Simulation summary

- CuInSiTe4 (I-4): DFT (r2SCAN) frequency of the lowest Γ-point optical mode (negative values denote imaginary frequencies) 53.36 cm-1, average ε∞ 9.616, orientationally averaged refractive index in the long-wavelength limit 3.101
- W2Mo2S7Se (P3m1), (0001) in-plane biaxial strain of +0.75%: HSE06+D3(BJ) frequency of the lowest Γ-point optical mode (negative values denote imaginary frequencies) 23.60 cm-1
- Hg4ZnSe2Te3 (R3m), (11-20) in-plane biaxial strain of -3%: GAM frequency of the lowest Γ-point optical mode (negative values denote imaginary frequencies) 14.79 cm-1
- NbAuAl2 (P4/mmm), +1% biaxial strain in the (100) plane: DFT-PBEsol frequency of the lowest Γ-point optical mode (negative values denote imaginary frequencies) 78.39 cm-1
- MgZn5O6 (P-3m1), under an applied pressure of 6 GPa: DFT (r2SCAN) frequency of the lowest Γ-point optical mode (negative values denote imaginary frequencies) 73.57 cm-1, average ε∞ 4.327, orientationally averaged refractive index in the long-wavelength limit 2.080, linear birefringence (e-ray index minus o-ray index) -0.018
- Nb5Fe (P4/mmm), (001) in-plane biaxial strain of +0.8%: MACE-MPA-0 (machine-learned potential) frequency of the lowest Γ-point optical mode (negative values denote imaginary frequencies) 63.32 cm-1
- MgAg2GeS4 (P-42m): PET-OMAD-S (machine-learned potential) frequency of the lowest Γ-point optical mode (negative values denote imaginary frequencies) 38.40 cm-1, average lattice thermal conductivity at 300 K 1.694 W/(m K), κL perpendicular to c at 300 K 1.798 W/(m K), phonon thermal conductivity along the c-axis at 300 K 1.484 W/(m K), direction-averaged lattice contribution to the thermal conductivity at 300 K with every element isotopically pure 1.706 W/(m K)
- AuInI4 (I-4): DFT-PBEsol frequency of the lowest Γ-point optical mode (negative values denote imaginary frequencies) 20.11 cm-1